Computed values

| Formula | Symmetry | Case | Theory | Remark | Result | observed |
|---|---|---|---|---|---|---|
| orthorhombic Ba3Hf2ZrO9 | Cmmm | - | DFT (PBEsol) | - | Debye temperature from elastic wave velocities 496.8 K | - |
| tetragonal TiFeNiSi2 | I-4m2 | - | DFT (LDA) | doubtful: it includes the strain energy of another functional's geometry | E_f -0.6 eV/atom | - |
| Sr4SeTe3 | Cmmm | - | DFT (PBEsol) | - | wavenumber of the lowest-lying optical phonon at the Brillouin zone centre (negative if imaginary) 50.53 cm⁻¹; ε∞ (isotropic average) 6.052; zero-frequency electronic refractive index (directional average) 2.460 | - |
| Nb3V2CN4 | P3m1 | - | PET-OMat-S (machine-learned potential) | - | single-crystal elastic constant C44 160.7 GPa; Poisson's ratio (Voigt–Reuss–Hill average) 0.244; polycrystalline longitudinal sound velocity 8.900 km s⁻¹; aggregate shear-wave velocity VS 5.181 km s⁻¹; Debye temperature from elastic wave velocities 787.0 K | - |
| orthorhombic YGaAl3N5 | Imm2 | +1.5% biaxial strain parallel to (100) | DFT (LDA) | - | total energy per atom referenced to zero strain 6.126 meV/atom; average of the two in-plane principal stresses (tension taken as positive) 5.661 GPa | - |
| cubic ZnCd2 | Fm-3m | fixed ZnSn2 cell | DFT (PBEsol) | - | 300 K electron mean free path 7.692 nm | - |
| BeZnCd4S6 | Cm | - | evGW@r²SCAN | - | calculated VBM–CBM gap 3.2 eV | - |
| rhombohedral BaTiO3 | - | at a pressure of 15 GPa | PET-OMAD-S (machine-learned potential) | - | Hill shear modulus 138.2 GPa; VRH-averaged elastic modulus E 346.9 GPa; single-crystal elastic constant C11 422.6 GPa; single-crystal elastic constant C12 144.3 GPa; single-crystal elastic constant C13 140.5 GPa; single-crystal elastic constant C33 426.7 GPa | BaTiO3 (P4mm) at ambient pressure: Young's modulus = 110 GPa (ceramic, poled); BaTiO3 (tetragonal, P4mm) at ambient pressure: shear modulus = 67 GPa (polycrystal, 293 K, isotropic average from single-crystal data) |
| tetragonal PtO | P42/mmc | - | DFT (r2SCAN) | without LO-TO splitting | ω_max(Γ) 642 cm⁻¹ | highest zone-centre phonon = 657 cm⁻¹ (B1g, highest of Raman-active modes only, Raman scattering) |
| trigonal SnPt2Se6 | P-3m1 | +0.5% biaxial strain parallel to (0001) | r²SCAN+D3(BJ) | - | length of lattice vector a 3.775 Å; unit-cell parameter c 16.64 Å; ρ_calc 7.947 g/cc; average distance from each atom to its closest neighbor 2.581 Å; distance from selenium to the closest atom in its first coordination shell 2.519 Å; first-shell Se bond distance (max.) 2.700 Å | - |
| rhombohedral ordered Cd0.8Hg0.2S0.2Se0.8 | R3m | - | hybrid DFT (HSE06) | - | length of lattice vector a 4.313 Å; unit-cell parameter c 52.82 Å; ρ_calc 5.844 g/cc; average distance from each atom to its closest neighbor 2.628 Å | - |
| trigonal Pt3TeSe5 | P3m1 | - | DFT (r2SCAN) | - | calculated VBM–CBM gap 0.0 eV | - |
| Hf3WO8 | Immm | on the lattice of Ir3WO8 | SevenNet-l3i5 (machine-learned potential) | - | wavenumber of the lowest-lying optical phonon at the Brillouin zone centre (negative if imaginary) -152.5 cm⁻¹ | - |
| orthorhombic MgZrCo | Cmcm | at a pressure of 9 GPa | DFT (LDA) | - | average volume per atom 16 A^3/atom | - |
| tetragonal TiNbGa2As2 | P4mm | - | hybrid DFT (HSE06) | - | wavenumber of the lowest-lying optical phonon at the Brillouin zone centre (negative if imaginary) 82.08 cm⁻¹ | - |
| trigonal CsRb2At3 | P-3m1 | +1% biaxial strain parallel to (0001) | DFT (r2SCAN) | - | length of lattice vector a 5.495 Å; unit-cell parameter c 13.20 Å; ρ_calc 4.490 g/cc; average distance from each atom to its closest neighbor 3.838 Å; distance from cesium to the closest atom in its first coordination shell 3.959 Å; first-shell Cs bond distance (max.) 3.959 Å | - |
| monoclinic BaPbC4N4S4 | C2 | - | hybrid DFT (HSE06) | - | wavenumber of the lowest-lying optical phonon at the Brillouin zone centre (negative if imaginary) 32.34 cm⁻¹ | - |
| tetragonal ordered Mg0.2Zn0.8Se | I-4 | - | HSE12s | - | calculated smallest valence-to-conduction band gap at the same k-point 2.825 eV | - |
| trigonal MgYGaGe2 | P3m1 | - | r²SCAN+SOC | - | average volume per atom 22 A^3/atom | - |
| P2Se3 | P-3m1 | on the lattice of As2Se3 | HSE03 | - | calculated VBM–CBM gap 0.3 eV | - |
| RbAsF4 | C2 | - | DFT (PBEsol) | - | ε∞ (isotropic average) 2.204; zero-frequency electronic refractive index (directional average) 1.484 | - |
| trigonal MgCdSnS3 | P3m1 | -0.5% biaxial strain parallel to (11-20) | hybrid DFT (HSE06) | without LO-TO splitting | ω_max(Γ) 302 cm⁻¹ | - |
| K2GaH5 | P4/mmm | - | hybrid DFT (HSE06) | - | calculated VBM–CBM gap 2.1 eV | - |
| trigonal VInSbF6 | P3 | (0001) in-plane biaxial strain of +2%, no out-of-plane cell relaxation | r²SCAN+rVV10 | - | total magnetic moment per atom 0.3 μB per atom | - |